{"formula": "triclinic Ta2P2SO", "sg": "P-1", "xc": "GGA-PBEsol", "ρ_calc [g/cc]": 8.716, "mean NN distance [Å]": 2.195, "lattice parameter a [Å]": 4.615, "b-axis length [Å]": 5.866, "cell length c [Å]": 6.915, "⟨dNN⟩ (P site, 4-fold coordination) [Å]": 2.504}
{"formula": "tetragonal lanthanum ruthenium cobalt silicide LaRuCoSi2", "sg": "I-4m2", "xc": "GGA-PBEsol", "ρ_calc [g/cc]": 7.155, "mean NN distance [Å]": 2.499, "lattice parameter a [Å]": 4.057, "cell length c [Å]": 10.02, "⟨dNN⟩ (Co site, 4-fold coordination) [Å]": 2.331}